TASK on r2SCAN+rVV10 geometries predicts that a wurtzite-phase Al0.67Sc0.33N(0001) layer between two molybdenum (110) contacts held at the same potential (8 cation planes thick, ordered alloy with zigzag chains of the rarer cation, bcc Mo strained to fit the film, abrupt single-domain model, with W in place of the metal of the electrode's first plane at its top interface, polarized toward the top interface) (remark: not checked against measurements) has a shift of the top interface's electron barrier from the unmodified interface's of 0.09 eV.
PBEsol on r2SCAN+rVV10 geometries predicts that (001)-oriented polar orthorhombic Hf0.5Zr0.5O2 (space group Pca2_1) between short-circuited titanium-terminated TiN(111) electrodes (thickness 8 cation planes, ordered alloy, rock-salt TiN strained to the film's in-plane lattice, abrupt single-domain, P relative to the cubic fluorite reference, Al in place of the metal of the top interface's first electrode plane, P oriented toward the top interface) (remark: not checked against measurements; electrons in the film probably pin an interface's barrier; the film became distorted at an interface; the reference film became distorted at an interface) has a shift of the top interface's electron barrier from the unmodified interface's of -0.08 eV.